NiAs-type platinum monobismuthide was studied in DFT-PBEsol, where its average electron speed at the Fermi level equals 8.737 10⁵ m/s, its modulus of rigidity (Hill average) equals 32.97 GPa, its VRH Young's modulus equals 90.83 GPa, its elastic tensor component C11 equals 155.8 GPa, its elastic tensor component C12 equals 111.4 GPa and its elastic tensor component C13 equals 88.49 GPa.
Within DFT-PBE, Ti2PtAu in P4/mmm (lattice parameters set to Ti2PtCu values) (remark: doubtful) is found to have an average electron speed at the Fermi level of 3.155 10⁵ m/s.
Within DFT-r2SCAN, alpha-calcium metal is found to have an average electron speed at the Fermi level of 4.618 10⁵ m/s and an energy relative to the I4/mmm phase of -15.21 meV/atom.
niobium mononitride in Fm-3m was studied in DFT-PBE, where its average electron speed at the Fermi level equals 8.640 10⁵ m/s.